Calculated properties

We ran evGW0@r2SCAN on ordered Sc₀.₆In₀.₄N [C2/m] and found that its calculated energy gap is 2.64 eV.

We ran DFT-HSE06 on In₅N₂P₂As [R3m] ((0001) in-plane biaxial strain of +2.4%) and found that its calculated energy gap is 0.00 eV.

When SrHOI [P6₃mc] (pressure: 3 GPa) is calculated with B3LYP+SOC, the calculated energy gap is 4.92 eV.

We ran DFT-HSE06 on AgIn₃As₂S₂ [P4̄m2] (pressure: 1.5 GPa) and found that its calculated energy gap is 0.74 eV.